The neutral lanthanum vacancy in LaMn$_2$Ge$_2$ (#139) (25-atom cell) was studied in GGA-PBE, where its mean outward relaxation of the nearest neighbours around the defect equals -0.009 Å and its max. displacement of host atoms equals 0.048 Å.